{"formula": "AuI4Tl", "sg": "P21/c", "case": "ultrathin sheet, 1 layer", "xc": "LDA", "ionization potential [eV]": 5.90}
{"formula": "BiSbSnTe4", "sg": "R3m", "xc": "HSEsol", "calculated band gap [eV]": 0.44}
{"formula": "Ga6NbTa(110) slab", "sg": "Cmme", "case": "4.6 Å film", "xc": "MACE-MPA-0 (machine-learned potential)", "surface energy [J/m²]": 1.04}
{"formula": "VTiO4", "sg": "Cmmm", "case": "(010) surface, 6.5 Å film", "xc": "PBEsol", "surface energy [J/m²]": 0.34}